- LaZnGeI (R-3m): r2SCAN+D3(BJ) heat of formation -1.1 eV/atom
- HfKS₂ (R-3m, rhombohedral): RPA@r2SCAN heat of formation -1.7 eV/atom
- W2IrRh3Al2 (Cmcm): AM05 (remark: doubtful: it includes the strain energy of another functional's geometry) heat of formation -0.6 eV/atom
- TiSiO4 (Pmmm): GGA-PBEsol heat of formation -2.9 eV/atom
- ZrMn2Al5 (I4/mmm): PET-OMat-S (machine-learned potential) heat of formation -0.4 eV/atom
- As₃La₆PSe₂ (C2/m, monoclinic): BEEF-vdW heat of formation -1.8 eV/atom
- FeSn5 (I4/mcm): HSE06 hybrid DFT heat of formation 0.2 eV/atom
- CY (Cmcm, orthorhombic): r2SCAN meta-GGA heat of formation -0.1 eV/atom
- AlCuO₃Zn (P3m1, trigonal): rev-vdW-DF2 heat of formation -1.8 eV/atom
- Cu₂GeS₂Se (Cc, monoclinic): HSE06 hybrid DFT heat of formation -0.4 eV/atom
- InCu3Se2 (C2/m): N12 (remark: doubtful: it includes the strain energy of another functional's geometry) heat of formation -0.1 eV/atom
- Ag₂CdGeSe₃Te (Cm, monoclinic): r2SCAN meta-GGA heat of formation -0.3 eV/atom